InGa5N6 (Cm), +3% uniaxial strain along [100], other dimensions held by GLLB-SC -> hole effective mass (harmonic mean over directions) 0.402 m0
SnSi3Ge4 (P3m1) by LDA (remark: doubtful: it includes the strain energy of another functional's geometry) -> enthalpy of formation 0.07 eV atom⁻¹
SiGe (R-3m), +1% strain applied along the [11-20] axis by GFN1-xTB (tight binding) -> mean atomic volume 23.1 Å³/atom
Zr4W3N7 (C2/m) by GGA-PBEsol -> theoretical density 10.86 g cm⁻³, average nearest-neighbor distance 2.152 Å, lattice parameter a 13.63 Å, cell length b 3.106 Å, c-axis length 7.914 Å, lattice angle β of the conventional cell 112.2 °
α-Fe2O3, NSP calculation by LDA -> density of states within about 0.4 eV of the Fermi energy 1.269 states/eV per atom
TlNiTi3O8 (Cm) by PBE+U -> total magnetic moment per atom 0.00 μB/atom
NiCoIn (P63/mmc), external pressure of 16 GPa by PW91 -> density of states within about 0.2 eV of the Fermi energy 1.027 states/eV per atom, near-EF spin polarization -19.30 %
GaAlP2 (R3m), +3% strain applied along the [1-100] axis by GLLB-SC (remark: doubtful) -> average electron effective mass 0.32 m0
CaAgGe (P-62m) by GGA-PBEsol -> mean atomic volume 20.7 Å³/atom
ZrO2 (P42/nmc), -0.75% uniaxial strain along [110] by GGA-PBE -> calculated E_gap 4.09 eV [experiment: unstrained ZrO2 (tetragonal, P42/nmc): band gap 5.8 eV]
NbCoAl2 (P4/mmm) by GGA-PBEsol -> enthalpy of formation -0.31 eV atom⁻¹
WV3C4 (P-3m1) by GGA-PBEsol -> theoretical density 8.461 g cm⁻³, average nearest-neighbor distance 2.110 Å, lattice parameter a 2.857 Å, c-axis length 10.68 Å, C-site bond length averaged over the 6 nearest neighbours 2.123 Å
Au4Ga4Se6TeS (Amm2), on the lattice of In4Ga4Se6TeS by GGA-PBE -> average nearest-neighbor distance 2.512 Å, Au-site bond length averaged over the 10 nearest neighbours 3.329 Å
In4AlPAs4 (Cm), -3% biaxial strain in the (010) plane by GGA-PBEsol -> mean atomic volume 25.5 Å³/atom
Sc3InGaN5 (Cm) by GGA-PBEsol -> min. Sc–1NN distance 2.177 Å, longest Sc bond length in the first coordination shell 2.276 Å
InGa4As2Sb3 (R3m), using the InGa4P2Sb3 cell parameters by GGA-PBEsol -> average nearest-neighbor distance 2.514 Å, As-site bond length averaged over the 4 nearest neighbours 2.521 Å
Ga4Se3S (P3m1) by PBE+D3(BJ) -> calculated E_gap 0.97 eV
Hg4SSeTe2 (Cm), using the Cd4SSeTe2 cell parameters by GGA-PBEsol (remark: doubtful) -> density of states within about 0.2 eV of the Fermi energy 0.056 states/eV per atom
MgS (P63mc) by GGA-PBE -> enthalpy of formation -1.42 eV atom⁻¹ [experiment: MgS (niningerite, Fm-3m): formation enthalpy -348 kJ/mol (298.15 K)]
NiBr2 (R-3m), (0001) in-plane biaxial strain of +2.4% by PBE+D3(BJ) -> lattice parameter a 3.726 Å, c-axis length 17.86 Å, theoretical density 5.068 g cm⁻³, average nearest-neighbor distance 2.552 Å, min. Ni–1NN distance 2.552 Å, longest Ni bond length in the first coordination shell 2.552 Å [experiment: unstrained NiBr2 (CdCl2 type, R-3m): a = 3.708 Å; unstrained NiBr2 (R-3m): density 5.098 g/cm³ (300 K)]
KBr (Pm-3m), external pressure of 4 GPa by GGA-PBEsol -> average electronic part of the relative permittivity 3.213, long-wavelength index of refraction (isotropic average) 1.793, ne − no 0.000 [experiment: KBr (Fm-3m) at ambient pressure: electronic permittivity 2.432 (at 589 nm, at sodium D line, not extrapolated to infinite wavelength), refractive index 1.5599 (at 589.3 nm, 293 K)]
L12 Fe3Pt (Pm-3m) by GGA-PBE -> density of states within about 0.2 eV of the Fermi energy 1.122 states/eV per atom, average electron speed at the Fermi level 3.091 10⁵ m/s, near-EF spin polarization -60.82 %, G_VRH 29.55 GPa, polycrystalline Young's modulus (Hill) 83.90 GPa, single-crystal elastic constant C11 185.5 GPa
Si2GeO6 (C222) by HSE06@PBE -> calculated E_gap 6.57 eV
NiRu (P4/mmm) by rSCAN -> mean atomic volume 12.0 Å³/atom
CuInSn2O6 (Pmm2), -1.2% strain applied along the [001] axis by GGA-PBEsol -> total magnetic moment per atom 0.02 μB/atom
TiSiN2O (Cc), using the GeSiN2O cell parameters by GGA-PBE -> lowest ω_opt(Γ) (< 0 if imaginary) 162.9 cm⁻¹, average electronic part of the relative permittivity 4.909, long-wavelength index of refraction (isotropic average) 2.216
CaMgAsI (Pmm2), (001) in-plane biaxial strain of +2% by AM05 -> mean atomic volume 36.9 Å³/atom
Cs2Ru2Fe2O7 (P-1) by r²SCAN -> total magnetic moment per atom 0.00 μB/atom
ZrTiSi2 (Pmmm) by MACE-MPA-0 (machine-learned potential) -> enthalpy of formation -0.53 eV atom⁻¹
Ga3AlO6 (R3) by GGA-PBE -> lattice parameter a 5.001 Å, c-axis length 13.51 Å, theoretical density 5.656 g cm⁻³, average nearest-neighbor distance 1.927 Å, min. Al–1NN distance 1.897 Å, longest Al bond length in the first coordination shell 1.986 Å
Au3Cd (Pm-3m), external pressure of 3 GPa by vdW-DF-C09 (remark: without LO-TO splitting) -> highest phonon wavenumber at q = 0 (without LO–TO splitting) 171 cm⁻¹
Li3Ag3Sn2 (Pmm2) by r²SCAN (remark: doubtful: it includes the strain energy of another functional's geometry) -> enthalpy of formation -0.24 eV atom⁻¹